Computed values

diffusion of the pair of substitutional Cl and a vacancy on Cu sites along the Σ5 (310)[001] symmetric tilt grain boundary in θ-CuAl2 by RPBE (remark: not checked against measurements; the defect's lowest form includes an antisite, and might come apart) -> segregation energy relative to the same defect in bulk CuAl2 (negative = favourable) -0.80 eV
amorphous In-Ga oxide (In:Ga = 1:5), O atom (bonded to 3 Ga; 2.73 Å from the defect) at an O vacancy with one H 4.1 Å away (charge +1; as H on metal; the missing O was bonded to 3 Ga; the metals nearest to the vacant site are Ga at 2.2 Å, Ga at 2.6 Å, Ga at 2.9 Å, Ga at 3.1 Å and Ga at 3.1 Å) by LAK on r2SCAN geometries (remark: such values missed their lab check; a learned potential made the glass) -> oxygen-17 quadrupolar coupling C_Q 6.55 MHz
bare GaAs(110), etch step *AsH2 + *AsH → *As + AsH3(g) (AsH3 forming from AsH2 and a neighbouring AsH; once the site has reacted with 3 HF), 1.35 nm² cell by r2SCAN+rVV10 (remark: not checked against measurements; the initial surface may have a lower form; the product's form varies between like surfaces; the reference surface relaxed to a lower form) -> energy change on reaction to the separated products 1.53 eV, ΔE_rxn to the adsorbed (pre-desorption) products 0.49 eV
amorphous Al2O3 on amorphous In3GaZn2O8, Al atom (bonded to 5 O at 1.85 to 1.93 Å; 2.3 Å from the defect's centre; 0.7 Å into the amorphous Al2O3 from the interface) at an O vacancy (charge 0; 0.4 Å into the amorphous Al2O3 from the interface) in a stack by HSE06 ΔSCF (remark: atoms' shifts narrowly missed their lab check; one small model of the interface; the frozen core made Al's shifts 12% off in test molecules) -> ΔEB(Al 2p) relative to the same atom in the defect-free system 0.08 eV
copper substituted on an Mo site at the coincidence interface of tetragonal MoSi2(110) with Si-terminated 3C-polytype SiC(111), 1 solute per 0.71 nm², 4:9 surface unit cell match, twist angle 0.1°, SiC strain -2% and -2.3% by r2SCAN (remark: not checked against measurements; an idealized interface, with no sites tried inside the SiC) -> solute binding energy at the most stable site relative to a substitutional site in bulk MoSi2, negative if bound -2.15 eV
α-cristobalite SiO2(101) with 4.9 single silanols per nm², loss peak (mostly the O-H stretch of OH bonded to Hf; the lower in wavenumber of 2 such) in the infrared difference spectrum (after less before, reacting groups only, field normal to the surface, 20 cm-1 line width) of the step Hf-O-H* + AlMe3 → Hf-O-AlMe2* + CH4 (earlier: HfCl4 binds at O-H and loses Cl as HCl, then H2O replaces the grafted group's Cl with OH, releasing HCl (three times)), 1.6 nm² cell by r2SCAN+rVV10 (remark: such values missed their lab check in r2SCAN+rVV10; the product may have lower forms) -> harmonic vibrational wavenumber ν̃ 3807 1/cm
reaction Ni(iPr-amd)2* → Ni(CH3CH(CH3)NC(CH2)NCH(CH3)CH3)(iPr-amd)* + H* on Ni/Si-terminated NiSi(111) precovered with 3.9 I per nm², 1.54 nm² cell, iPr-amd: N,N'-diisopropylacetamidinate by RPBE//rev-vdW-DF2 (remark: the barrier may be too high, as the path starts above the reactants' lowest state) -> transition-state energy relative to the gas-phase reactant 2.40 eV
gaseous AgCl(N2), name: chloro(dinitrogen)silver by G0W0@ωB97X-D3(BJ)//ωB97X-D3(BJ) (remark: not checked against measurements) -> ionisation energy of occupied level 7, counted from the highest, degenerate levels grouped 21.5 eV, ionisation energy of occupied level 8, counted from the highest, degenerate levels grouped 22.9 eV, ionisation energy of occupied level 9, counted from the highest, degenerate levels grouped 36.8 eV
amorphous In-Zn-O with In:Zn = 1:1, O atom (neighbours Zn at 1.86 Å (which has 3 O), In at 2.06 Å (5 O), In at 2.22 Å (6 O); 3.01 Å from the defect) at an O vacancy with one H 2.7 Å away (charge 0; as H on metal; the missing O was bonded to 2 In and 1 Zn; the metals nearest to the vacant site are In at 1.7 Å, Zn at 2.1 Å, In at 2.2 Å, In at 3.1 Å and Zn at 3.7 Å) by LAK on r2SCAN geometries (remark: not checked against measurements; a learned potential made the glass; this form is never the stable one in HSE06) -> isotropic ¹⁷O hyperfine constant a_iso -14.4 MHz, ¹⁷O hyperfine principal value (smallest in magnitude) -8.5 MHz, ¹⁷O hyperfine tensor eigenvalue of second-largest magnitude -8.7 MHz, oxygen-17 principal hyperfine parameter A of largest magnitude -26.0 MHz
surface reaction Mo(C6H6)2_ads → Mo(C6H6)_ads + C6H6_ads on Mo(321) with an O precoverage of 10.8 × 10¹⁴ atoms/cm², cell cross-section 1.67 nm^2 by optB88-vdW//rev-vdW-DF2 (remark: the same calculation in rev-vdW-DF2 missed its lab check on clean surfaces' barriers; includes a transfer of charge that depends on the cell, and is probably overstated; an adsorbed state may be short-lived; it may split as it lands; the barrier may be far too high, as the top wasn't joined to the reactant; no saddle, as the path falls straight to the products) -> ΔE_max of the proposed path vs. adsorbed reactant 2.29 eV
baddeleyite-type hafnium dioxide, strontium–hydrogen defect pair (Sr(Hf)–H(i)), charge 0, spin 1/2, about C1 symmetry, nucleus: Hf with 7 O at 1.97 to 2.32 Å, 2.1 Å from the atom with the most spin by DD-PBE0 on HSE06 geometries (remark: this charge is never the stable one; the isotropic part lacks core polarization) -> ¹⁷⁷Hf Fermi contact hyperfine interaction -22.4 MHz, ¹⁷⁷Hf anisotropic hyperfine parameter b (A∥ = a + 2b) -1.05 MHz
V_O defect in amorphous InGaZnO4 with a low density of 5.24 g/cm³, model 2 (168 atoms/cell) by r2SCAN (remark: a learned potential made the glass; not checked against measurements; the RPA puts such levels lower in energy) -> (+2/0) charge transition level below the conduction band minimum, between the most stable site of each charge state -0.18 eV
ZrSiO4 (zirconium orthosilicate) (I4_1/amd), lanthanum–lanthanum defect pair (La(Zr)–La(Zr)), charge -1, spin 1/2, about Cs symmetry, nucleus: O with 1 Si at 1.61 Å, 1 Zr at 2.09 Å and 1 La at 2.49 Å, 4.53 Å from the atom with the most spin by DD-PBE0 on HSE06 geometries -> ¹⁷O hyperfine coupling (Axx + Ayy + Azz)/3 -4.47 MHz, A_dip(¹⁷O) (A∥ = A_iso + 2A_dip) -8.41 MHz, ¹⁷O nuclear quadrupole coupling e²Qq/h -3.12 MHz, ∫(ρ↑ − ρ↓) dV over the atom's Voronoi cell 0.047 electrons
the gas-phase protolysis TaBr4F + HF → TaBr3F2 + HBr by transition-state theory with Eckart tunneling on CCSD(T)//ωB97X-D3(BJ) (remark: the same calculation in ωB97M-V missed its lab check on rates; its basis overbinds saddles with such heavy atoms, so the barrier is probably too low) -> log10(k∞/cm³ molecule⁻¹ s⁻¹) at 100 °C -13.2, log10(k∞/cm³ molecule⁻¹ s⁻¹) at 200 °C -13.1, log10(k∞/cm³ molecule⁻¹ s⁻¹) at 300 °C -13.1, log10(k∞/cm³ molecule⁻¹ s⁻¹) at 400 °C -13.0
amorphous In-Ga oxide (In:Ga = 1:2), O atom (bonded to 2 In and 2 Ga at 1.91 to 2.48 Å), defect-free, quenched sample 7 by HSE06 on r2SCAN geometries (remark: such values missed their lab check; a learned potential made the glass) -> oxygen-17 quadrupolar coupling C_Q 3.31 MHz
adatom of Ni on free-standing puckered monolayer SnS by HSE06 (remark: the same atoms are lower as another defect; such sites, shapes and spins missed their lab check) -> net spin polarization N_↑ − N_↓ in the +2 charge state 0.0 Bohr magnetons, dNN(Ni–S), q = +2 2.18 angstrom, vertical distance of Ni above the outermost atomic plane, charge +2 0.08 angstrom, atomic charge of Ni by Bader partitioning, total charge +2 0.28 e, net spin polarization N_↑ − N_↓ in the +1 charge state 1 Bohr magnetons, dNN(Ni–S), q = +1 2.23 angstrom
gas-phase reaction Cu(Me-amd) → CuH + CH3NC(CH3)NCH2, Me-amd: N,N'-dimethylacetamidinate by PBE0-D3(BJ) (remark: the same calculation in ωB97M-V missed its lab check on main-group barriers; the saddle lies below the separated products) -> Eyring activation entropy at 298 K and 1 bar (single step) -16 J/(mol K)
β-phase Si3N4 (10-10) surface functionalized with NH2 at 4.5 groups/nm² and NH at 4.5 groups/nm², etch step (*N)SiF3 + H2O(g) → *NH + SiF3(OH)(g) (H2O breaking the last Si-N back bond; once the site has reacted with 2 HF; the site also has a dative bond to *NH2), supercell cross-section 1.32 nm² by HSE06-D3(BJ)//r2SCAN+rVV10 (remark: not checked against measurements) -> pre-reaction adsorption energy (negative = favorable) -0.63 eV, ΔE (separated reactants → separated products) 0.07 eV
product complex of the gas-phase oxygen transfer IrCl3 + N2O → IrOCl3 + N2, triplet spin state by r2SCAN-D4//ωB97X-D3(BJ) (remark: not checked against measurements; strong spin-orbit coupling is left out) -> ΔH(298 K) relative to separated reactants -133.3 kJ mol⁻¹
RuSi (ruthenium monosilicide) (Pm-3m), uniaxial tension along [100] superimposed on a constant hydrostatic tensile stress of 2 GPa, other stress components relaxed, stress and strain relative to the hydrostatic state by r2SCAN -> [010] lateral strain at a longitudinal tensile strain of 1% -0.2 %, [010] lateral strain at a longitudinal tensile strain of 2.5% -0.5 %, [010] lateral strain at a longitudinal tensile strain of 5% -1.0 %, [010] lateral strain at a longitudinal tensile strain of 7.5% -1.5 %
dissociation of adsorbed H2 into 2 adsorbed H on Rh(211) precovered with 2.2 hexafluoroacetylacetonate per nm², 1.78 nm² cell, hfac: hexafluoroacetylacetonate by RPBE//rev-vdW-DF2 (remark: the search may have missed a lower arrangement of the layer; any barrier to entering the layer is left out) -> transition-state energy relative to the gas-phase reactant 0.15 eV
gaseous Rh(CO)2, name: dicarbonylrhodium by binary-encounter-Bethe (BEB) theory on G0W0 levels//ωB97X-D3(BJ) (remark: not checked against measurements) -> Maxwellian electron-impact ionization rate coefficient at Te = 2 eV 7.2e-16 m³/s, Maxwellian electron-impact ionization rate coefficient at Te = 3 eV 4.3e-15 m³/s, Maxwellian electron-impact ionization rate coefficient at Te = 5 eV 2.2e-14 m³/s, Maxwellian electron-impact ionization rate coefficient at Te = 10 eV 9.6e-14 m³/s
4H-carborundum, defect pair of silicon-site magnesium and silicon-site vanadium, 4H polytype, charge +1, spin 1, on the hexagonal site of Si and the quasi-cubic site of Si, about Cs symmetry, nucleus: Si with 4 C at 1.84 to 1.88 Å, 1.84 Å from the atom with the most spin, mean of 2 alike by r2SCAN on HSE06 geometries (remark: the isotropic part lacks core polarization) -> isotropic hyperfine interaction with the ²⁹Si nucleus 12.9 MHz, ²⁹Si anisotropic hyperfine parameter b (with A∥ = a + 2b) 0.35 MHz
a free-standing (101) film of 6 cation layers cut from tetragonal (P42/nmc) Hf0.5Zr0.5O2, indexed on a 3.6 × 3.6 × 5.2 Å cell, Hf and Zr in alternate planes, with 2 H2O taken up on each face, doped with 1 Ti for Hf per 45 Å² cell, dopants in the second cation layer at the face with the higher vacuum level before doping by r2SCAN+rVV10 (remark: this method missed its lab check; the doped film is only metastable with the dopants in the middle) -> segregation energy, E(Ti at this site) − E(Ti at film center) -0.169 eV per Ti
thermal ALD of MoSi2 on Si-terminated hexagonal MoSi2(10-11) by sequential exposure to Mo(C6H6)2, SiHCl3 and H2, doses: 10 Pa for 2 s then 100 Pa for 10 s then 100 Pa for 10 s, with 5 s purges by a mean-field microkinetic model on RPBE//rev-vdW-DF2 (worse than guessing on published processes) (remark: this model missed its lab check; the model has no sink for the precursor's carbon, so any that stays limits growth; some by-products' volatility is assumed; no growth of MoSi2; that may be false, as this functional puts deposition too far uphill) -> net growth per cycle (GPC) of Mo at 400 °C 0.00 atoms/nm², net growth per cycle (GPC) of Si at 400 °C 0.00 atoms/nm²
Mo3Si (trimolybdenum silicide) (Pm-3n), molybdenum-site tungsten by PBEsol on r2SCAN geometries (remark: not checked against measurements) -> dissolution energy of W with elemental bulk W and Mo as reference states 0.34 eV
hydrogen-terminated silicon (110) with one Si-H bond per top-layer atom, etch step (*Si)(*SiH)Si(OH)2 + H2O(g) + NH3(g) → (*SiH)Si(OH)3 + *SiH + NH3(g) (H2O breaking the Si-Si back bond, with NH3 as the proton's relay; once the site has reacted with 1 H2O), supercell cross-section 1.25 nm² by HSE06-D3(BJ)//r2SCAN+rVV10 (remark: r2SCAN+rVV10 missed its lab check on barriers; the saddle covers only part of the step) -> intrinsic activation barrier (referenced to the adsorbed reactants) 0.63 eV, barrier height relative to the separated reactants -0.37 eV, reverse activation energy relative to the adsorbed products 1.10 eV
thermal ALD of CoSi2 on Co/Si-terminated CoSi2(110) from Co(iPr-amd)2, then SiHCl3, then H2, doses: 10 Pa for 2 s then 100 Pa for 10 s then 100 Pa for 10 s, with 5 s purges, iPr-amd: N,N'-diisopropylacetamidinate by a mean-field microkinetic model on rev-vdW-DF2 (worse than guessing on published processes) (remark: this model missed its lab check; the precursor already loosens a ligand as it lands; the model has no sink for the precursor's carbon, so any that stays limits growth; some by-products' volatility is assumed; no growth of CoSi2, with solid Si3N4 favoured; that may be false, as this functional puts deposition too far uphill) -> net growth per cycle (GPC) of Co at 100 °C 0.00 atoms/nm², net growth per cycle (GPC) of Si at 100 °C 0.00 atoms/nm², net growth per cycle (GPC) of Co at 300 °C 0.00 atoms/nm², net growth per cycle (GPC) of Si at 300 °C 0.00 atoms/nm²
an O vacancy with added H near the interface of amorphous HfO2 on monolayer WS2, 1.1 Å into the amorphous HfO2 from interface 1 by HISS (remark: one site in one model; the passivant doesn't stay bonded at the defect; includes a wider rearrangement of the stack; the same calculation in HSE06 missed its lab check) -> trap level Et(+3/+1) measured from EV of the WS2 monolayer 2.06 eV
β-gallia, magnesium–vacancy defect pair (Mg(Ga)–V(Ga)), on a 4-coordinated Ga (⟨Ga–O⟩ = 1.84 Å) and a 6-coordinated Ga (⟨Ga–O⟩ = 2.00 Å), M = 1 μB (q = +1) and 2 μB (q = 0), metastable structure at q = +1, 0 by r2SCAN (remark: the same atoms are lower as another defect; may be a broken-symmetry spin state; one charge is never the lowest (negative U); the pair isn't bound at some charges; such energies were too low in their lab check) -> vertical emission energy for radiative capture of an electron by the defect in charge state +1 1.87 eV
aqueous Si–N cleavage of the Si(NH2)(OH)2-NHSiH3 cluster model of SiN_x with water as the reactant and NH3 as the promoter, 3 extra explicit H2O, [etchant] = 1 M, associative pathway by ωB97M-V/C-PCM//B3LYP-D4 (remark: this method missed its lab check; ωB97M-V's Si-N barriers are far below those from measured etch rates) -> Gibbs free energy barrier at 25 °C (largest rise from the reactants or any preceding minimum) 60.4 kJ mol⁻¹, decadic logarithm of the Eyring–Polanyi rate per bond in s⁻¹ at 25 °C with etchant at 1 mol dm⁻³ 2.2
BN (boron nitride), boron recoil atom, hexagonal BN structure, atom with 3 N neighbours, 192 atoms at 0 K, lattice from r2SCAN+rVV10, recoil direction [-1 0.31 0.69 0.57] (47° from a bond), passing 0.8 Å from the N atom 4.0 Å along the path, one run with a 42.8 eV recoil by r2SCAN molecular dynamics -> recoil atom displacement after 2.04 fs 0.55 angstrom, recoil atom displacement after 3.29 fs 0.86 angstrom, recoil atom displacement after 4.62 fs 1.18 angstrom, recoil atom displacement after 6.97 fs 1.72 angstrom, recoil atom displacement after 10.51 fs 2.46 angstrom, recoil atom displacement after 15.06 fs 3.22 angstrom